Calculated properties

DFT-r2SCAN run on Ag₂PdY₃ (P3̄m1) (remark: without LO-TO splitting) finished: highest Γ-point phonon frequency = 153 cm⁻¹